Formula & Symmetry & Functional & Calculated band gap [eV] \\
\hline
CsHgBr & No. 194 & HSE06 & 2.9 \\